Simulation summary

| Compound | Case | Method | Result |
|---|---|---|---|
| gaseous SiH3(SH) | name: (sulfanyl)silane | ωB97X-D3(BJ) | Si-H distance (center to ligand) 1.479 Å; Si-S distance 2.133 Å; smallest H-Si-H angle 109 degrees; largest H-Si-H angle 110 degrees; smallest H-Si-S angle 105 degrees; largest H-Si-S angle 111 degrees |
| third intermediate in the aqueous cleavage of the Si-H bond of Si(SiH3)(NH2)(OH)-H (a cluster model of silicon with nitrogen) by F⁻ | 3 further explicit waters, etchant at 1 mol/L, associative path; at this point: adduct | B3LYP-D4/C-PCM | Si-H distance (bond to the leaving group) 1.532 Å; Si-F distance (new bond) 1.772 Å; angle between the new bond and the bond to the leaving group 90 degrees |
| second transition state in the aqueous cleavage of the Si-H bond of SiF3-H by water | 3 further explicit waters, in pure water, associative path; at this point: H transfer | B3LYP-D4/C-PCM | Si-H distance (bond to the leaving group) 1.472 Å; magnitude of the imaginary frequency 483 cm-1 |
| gaseous SiH2(nBu)⁺ | singlet, cation of: butyldihydridosilicon | ωB97X-D3(BJ) | Si-H distance (center to ligand) 1.470 Å; Si-C distance (center to ligand) 1.841 Å; smallest C-Si-H angle 120 degrees; largest C-Si-H angle 121 degrees; H-Si-H angle 115 degrees |
| gaseous SiHBr⁻ | doublet, anion of: bromosilylene | ωB97X-D3(BJ) | Si-H distance 1.538 Å; Si-Br distance 2.414 Å; Br-Si-H angle 92 degrees |
| gaseous SiH2Br⁺ | singlet, cation of: bromosilyl radical | ωB97X-D3(BJ) | Si-H distance (center to ligand) 1.467 Å; Si-Br distance 2.091 Å; Br-Si-H angle 119 degrees; H-Si-H angle 122 degrees |
| the first transition state in the aqueous oxidation of the Si-H bond of Si(OSiH3)(SiH3)(OH)-H (a cluster model of silicon with oxygen) by H2O2 | 3 further explicit waters, etchant at 1 mol/L, multistep oxidation; at this point: Si-O forms and H transfer | B3LYP-D4/C-PCM | Si-H distance (bond to the leaving group) 1.484 Å; magnitude of the imaginary frequency 486 cm-1; Si-O distance (forming bond) 1.964 Å; angle between the forming bond and the bond to the leaving group 85 degrees |
| gaseous SiH2Me2⁺ | doublet, cation of: dimethylsilane | ωB97X-D3(BJ) | Si-H distance (center to ligand) 1.473 Å; shortest Si-C distance (center to ligand) 1.831 Å; longest Si-C distance (center to ligand) 2.243 Å; C-Si-C angle 103 degrees; smallest C-Si-H angle 96 degrees; largest C-Si-H angle 119 degrees |